compound & case & theory & remark & result \\
\hline
AlN(0001) slab with a mixed top termination of 75% Al–NH$_2$ and 25% Al–NH$_3$ & surface N atom (bonded to 3 H and Al; donating an H bond to Cl, donating 2 H bonds to N; 0.1 Å below the adsorbate-free surface's top heavy atom) beside reacted HCl (split into Cl (with no bond to the surface) and H (on N)), at a coverage of 1.00/nm² & r²SCAN ΔSCF on r²SCAN+rVV10 geometries & its lab check passed, but had no case like this; the slab has an unscreened polarization field; other products may be lower & core-hole screening contribution to the N 1s BE shift relative to the substrate signal 1.09 eV \\
SiO$_2$/GaN (polar faces) & N atom (bonded to 4 Ga at 1.89 to 2.05 Å; 4.7 Å from the defect's centre; 1.2 Å into the GaN from the interface at the N face (000-1) of GaN) at an N vacancy (charge +3; 5.9 Å into the GaN from the interface at the N face (000-1) of GaN) in a stack & PBEsol ΔSCF on HSE06 geometries & atoms' shifts narrowly missed their lab check; one small model of the interface & final-state term of ΔE$_B$(N 1s) relative to the same atom in the defect-free model -0.02 eV \\
SiO$_2$ film on Si$_3$N$_4$ & N atom (bonded to 3 Si at 1.71 to 1.78 Å; 3.4 Å from the defect's centre; 3.7 Å into the amorphous Si3N4 from the interface) at an N vacancy (charge -3; 5.8 Å into the amorphous Si3N4 from the interface) in a stack & PBEsol ΔSCF on HSE06 geometries & atoms' shifts narrowly missed their lab check; one small model of the interface; atoms move off their sites & final-state term of ΔE$_B$(N 1s) relative to the same atom in the defect-free model 0.00 eV \\